Computed values

* SnPt3S4Se4 (space group P2/m), neutral S antisite on the Pt site (site 3 of 3), periodic cell with 24 atoms: optB88-vdW computed energy separation between the highest filled and lowest empty states 0.000 eV
* face-centered cubic Al(110) slab, t_film = 8.5 Å: PBEsol+D3(BJ) (remark: doubtful) average DOS within approximately ±0.2 eV of the Fermi level 0.580 states/eV per atom
* TaPO5 (space group P4/nmm): WC formation enthalpy -2.60 eV/atom
* ordered Zr0.5Ti0.5Se2, Nb on the Ti site in a sheet, x_Nb = 25%: DFT-PBE (remark: doubtful: the average over energy may be far from the value at the Fermi level itself, and can even change the other way) average DOS within approximately ±0.4 eV of the Fermi level 0.286 states/eV per atom